Simulation summary

Within GGA-PBE, Hf2S3O in P21 is found to have an electron band mass of 0.88 m_e.